Computed values

compound; space group; method; energy of formation [eV per atom]
MgGeO2(OH)2; No. 43; HSE06+D3; -1.83
YPtCrO5; No. 33; r²SCAN+U; -2.29
GeTaS4; No. 156; r²SCAN+rVV10; -0.74
Sc3AsSe6; P1; r²SCAN+rVV10; -1.48
MgNi3Fe5Cr3O16; No. 160; DFT (r2SCAN); -1.91
K4FeTe3; No. 12; DFT (r2SCAN); -0.91
LaAgRuO4; No. 26; r²SCAN+U; -1.85
YMnNi; No. 74; DFT (r2SCAN); -0.23
Ti5V2N8; No. 12; r²SCAN-L; -1.61
Zr3NbNi2; Fd-3m; DFT (r2SCAN); -0.20
Al6Ge; No. 63; DFT (r2SCAN); 0.18
FeGaGe2; No. 63; DFT (r2SCAN); 0.01